With PBE0-D3(BJ)//ωB97X-D3(BJ), we obtain for the gas-phase dissociative electron attachment e⁻ + TeEtCl → TeCl + C2H5⁻ (remark: not checked against measurements) a 0 K thermochemical threshold energy of 2.53 eV.

With HSE, we obtain for wurtzite Al0.75Sc0.25N with In on 2.08% of the cation sites (stress-free, one quasi-random Al35Sc12InN48 cell) (remark: the same calculation in r2SCAN+rVV10 missed its lab check) a high-frequency dielectric constant perpendicular to the c axis of 4.64 and an εzz^∞ (z ∥ c) of 4.84.

With HSE, we obtain for La on Zr's site in ZrO2 (space group Pca21) (with the pure elements as reservoirs) (remark: a hybrid suits this metal reservoir poorly; not checked against measurements) a defect formation energy E^f for a mid-gap Fermi level of 1.65 eV, a preferred defect charge q with the electron chemical potential at mid-gap of -1 e, a formation energy (charge +1, Fermi level at VBM) of 2.45 eV and a formation energy (charge -1, Fermi level at VBM) of 4.41 eV.

With GGA-PBEsol, we obtain for a free-standing 0.56 nm diameter [10-10] nanowire of Co (space group P63/mmc) (10 atoms per repeat) a fractional coordination loss 1 − ⟨Z⟩/Z_bulk of the ideal cut (neighbors within 2.92 Å) of 42 % and a fraction of undercoordinated atoms in the ideal bulk-cut structure of 100 %.

With GGA-PBEsol, we obtain for the band of the Ge-H stretch of GeH bonded to three Ge (3 modes per cell) at the reacting site after the step O-H* + HfCl4 → O-HfCl3* + HCl on Ge(100)-(2×1), with one OH and one H on each dimer, and every OH on the same side of the row (1.3 nm² cell) (remark: the product may have lower forms) an intensity-weighted ⟨ν̃_harm⟩ of 2034 cm^-1.

Calculations on the reaction [C4H7O2]* + Ru(tmm)(CO)3 → [C4H7O2]Ru(tmm)(CO)2* + CO (Ru(tmm)(CO)3 = tricarbonyl(trimethylenemethane)ruthenium) at a full inhibitor layer of butanoic acid (bound by nPrCOOH + OH* → C4H7O2* + H2O; 3.4 per nm²), less one molecule per cell, on OH-terminated amorphous SiO₂ (4.1 OH nm⁻²) (simulation cell cross-section 1.45 nm²) with r²SCAN+rVV10 (remark: not checked against measurements; an unconfirmed saddle; one patch of a glass that a learned potential made; the slab has a lower form) yield a saddle-point energy relative to the isolated reactants of 1.11 eV and a ΔE‡ (from the adsorbed state) of 1.73 eV.

Calculations on the (465) surface of Al (space group Fm-3m) (unreconstructed, vicinal to (111)) with LDA on rescaled PBEsol geometries (remark: not checked against measurements) yield an E_surf of 1.1 J/m². Experimentally, Al (fcc, Fm-3m) has a mean surface energy of 1.085 J/m² (polycrystal).

With RPBE//rev-vdW-DF2, we obtain for breakdown of Mo(C₆H₆)₂* into Mo(C₆H₆)* and C₆H₆* on an Mo(110) surface carrying a preadsorbed H layer of 11.4 atoms per nm² (cell cross-section 1.75 nm^2) (remark: DFT didn't follow the whole path; the reactant is unbound in this method, so this means little) an Ea from the adsorbed reactant of 1.24 eV.

Calculations on single Bi atom on unsupported 1H-phase MoSe₂ monolayer with one Mo atom removed (adsorption geometry, 80-atom sheet under periodic boundary conditions) with HSE06+rVV10 on r²SCAN+rVV10 geometries yield an absolute HOMO level on the vacuum scale, atom side of -5.17 eV and a LUMO level, with the atom-side vacuum level as zero of -4.33 eV.

With r²SCAN+rVV10, we obtain for the removal of one surface atom as PtBr2(g) on Br-covered Pt(111) at a coverage of 15.0 Br atoms/nm², starting from the clean surface (0.80 nm^2 surface supercell) (remark: not checked against measurements; a rebuilt layer, which a real surface needn't reach; an upper bound) an energy required for removal at the least strongly held site found, any ligands being taken from the surface of 2.54 eV.

Calculations on C substituting for Al paired with N substituting for O in α-aluminum(III) oxide (space group R3̄c) (in the q = -2 charge state) with r²SCAN (remark: such values missed their lab check) yield an O 1s initial-state CLS (binding-energy scale, perfect-crystal reference) of one atom at a distance of 2.9 Å from the defect centre of -0.55 eV, an initial-state chemical shift of the O 1s binding energy with respect to the defect-free host, averaged over 2 atoms located 3.1 Å from the center of the defect of -0.53 eV, an O 1s initial-state CLS (binding-energy scale, perfect-crystal reference) of one atom at a distance of 3.4 Å from the defect centre of -2.01 eV and an O 1s initial-state CLS (binding-energy scale, perfect-crystal reference) of one atom at a distance of 5.1 Å from the defect centre of -1.11 eV.

Calculations on the H⁻ + Rh(CO)₃⁺ ion-pair channel of gas-phase RhH(CO)₃ under electron impact with ωB97M-V//ωB97X-D3(BJ) (remark: not checked against measurements) yield a 0 K thermochemical threshold energy of 9.57 eV.

With ωB97M-V//ωB97X-D3(BJ), we obtain for the gas-phase ion-pair formation e⁻ + V(NH2)2 → V(NH2)⁺ + NH2⁻ + e⁻ (remark: not checked against measurements) a 0 K thermochemical threshold energy of 9.54 eV.

Calculations on titanium disilicide (space group Fddd) (C54, b < a < c, uniaxial strain ⊥ (001), transverse lattice vectors fixed) with GGA-PBEsol (remark: past the first instability in r2SCAN) yield a Cauchy stress at 12% tensile strain of 28.5 GPa, a Cauchy stress at 15% tensile strain of 30.3 GPa, a Cauchy stress at 18% tensile strain of 31.5 GPa, a Cauchy stress at 21% tensile strain of 32.2 GPa, a Cauchy stress at 24% tensile strain of 32.2 GPa and a Cauchy stress at 27% tensile strain of 31.6 GPa.

With LAK + Boltzmann transport with a constant mean free path, we obtain for Ni₂Sc₃Si₃ (space group Cmcm) (structure optimized with r2SCAN, axes chosen so that c > b > a) (remark: the same calculation in r2SCAN missed its lab check) a Hall carrier density at 295 K from the absolute value of the average Hall coefficient of 1.81 ×10²² cm⁻³ and a μ_Hall/ℓ (T = 295 K, MFP ℓ in nm) of 1.24 cm²/Vs.

With r²SCAN, we obtain for an O atom (bonded to 3 In; to 4 In without the defect; 2.87 Å from the defect) at an O vacancy (charge +2; the missing O was bonded to 2 In and 2 Zn; nearest metals In at 2.2 Å, Zn at 2.3 Å, Zn at 2.4 Å, In at 2.5 Å and In at 3.4 Å) in amorphous In-Ga-Zn-O (In:Ga:Zn = 4:2:3) (remark: such values missed their lab check; a learned potential made the glass) an oxygen-17 quadrupolar coupling C_Q of 4.12 MHz and an electric field gradient asymmetry parameter of 0.50.